| compound | case | method | remark | O 1s binding energy (referenced to the vacuum level of the adsorbate-free surface, calibrated to one measured line) [eV] | O 1s BE shift from the substrate signal [eV] |
|---|---|---|---|---|---|
| amorphous SiO2 with 4.1 OH per nm² | surface O atom (bonded to Si, and to Sn of the adsorbate; 0.4 Å below the adsorbate-free surface's top heavy atom) beside reacted Sn(NMe2)4 (turned into C8H25N4Sn (with H from the slab, on O)), coverage 0.69 per nm² | HSE06 ΔSCF on r2SCAN+rVV10 geometries | its lab check passed, but had no case like this; one small patch, and a learned potential made the glass; the surface is metastable, as it has a lower form; other products may be lower | 536.37 | -1.80 |
| hydroxylated monoclinic HfO2(-111), with 2.3 terminal OH and 2.3 bridging OH per nm² | surface O atom (bonded to H and Hf, and to Al of the adsorbate; 0.1 Å above the adsorbate-free surface's top heavy atom) beside intact adsorbed AlCl3, coverage 0.76 per nm² | HSE06 ΔSCF on r2SCAN+rVV10 geometries | its lab check passed, but had no case like this | 537.23 | 2.04 |